GeH2Mg2O5 in Imm2 by PBE+D3(BJ) => hole mass (harmonic mean over directions) 5.944 m_e
ordered SnZr0.5Hf0.5O3 in Pmm2 by DFT (r2SCAN) (remark: doubtful) => hole mass (harmonic mean over directions) 0.542 m_e
Ge5SiN8 in R-3m by DFT (LDA) => hole mass (harmonic mean over directions) 0.785 m_e
ordered Sn0.25Ge0.75I2 in P-6m2 by rev-vdW-DF2 => hole mass (harmonic mean over directions) 1.126 m_e
ordered Cd0.5Zn0.5Se in P3m1 by DFT-PBEsol => hole mass (harmonic mean over directions) 0.190 m_e
Ba3Zr2S7 in I4/mmm by DFT-PBE => hole mass (harmonic mean over directions) 0.772 m_e
InScO3 in R32 by DFT (LDA) => hole mass (harmonic mean over directions) 1.329 m_e
27R-CSi in R3m, biaxially strained by +0.5% in the (0001) plane by GFN1-xTB (tight binding) => hole mass (harmonic mean over directions) 0.926 m_e [lab value: unstrained CSi (phase not stated): hole mass = 1 m_e]
ordered Ge0.3Si0.7 in Imm2, (001) in-plane biaxial strain of +1.6%, no out-of-plane cell relaxation by GFN1-xTB (tight binding) (remark: doubtful: the gap is so narrow that the bands may be inverted) => hole mass (harmonic mean over directions) 0.220 m_e
delafossite-type CuN2Ta by DFT-PBE => hole mass (harmonic mean over directions) 0.338 m_e
Na4O4Pb in P-1, cell parameters taken from Na4SnO4 by PBE+D3(BJ) (remark: doubtful) => hole mass (harmonic mean over directions) 1.462 m_e
CdZn3O4 in Amm2 by DFT (r2SCAN) => hole mass (harmonic mean over directions) 0.369 m_e